Simulation summary

Sc$_2$H$_3$P$_3$O$_9$ (space group P6$_3$/m) by r2SCAN shifted to the HSE06 gap → long-wavelength refractive index 1.59, optical dielectric constant 2.53, RI at 589 nm 1.61, long-wavelength refractive-index anisotropy 0.028, birefringence at 589 nm 0.028, Abbe number V$_d$ 56
Cu$_2$Bi$_5$O$_{12}$ (space group C2/m) by DFT-r2SCAN → stiffness coefficient c$_{11}$ 210 GPa, stiffness coefficient c$_{12}$ 107 GPa, stiffness coefficient c$_{13}$ 99.7 GPa, stiffness coefficient c$_{22}$ 212 GPa, stiffness coefficient c$_{23}$ 99.2 GPa, stiffness coefficient c$_{33}$ 185 GPa
OsLa$_2$LiO$_6$ (space group P2$_1$/c) by r2SCAN shifted to the HSE06 gap → refractive index (589 nm, 5° from c) 2.30, refractive index at 589 nm for light polarized at 41° to a 2.34, refractive index at 589 nm for light polarized at 27° to b 2.40
ordered Cd$_{0.5}$Zn$_{0.5}$GeAs$_2$ (space group I$\bar{4}$) by DFT-r2SCAN → main component V$_{zz}$ of the EFG tensor at As -17.8 ×10²¹ V/m², arsenic electric field gradient (EFG) asymmetry parameter 0.74, magnitude of e²qQ/h at the As site 134 MHz, highest nuclear quadrupole resonance frequency of arsenic 72.7 MHz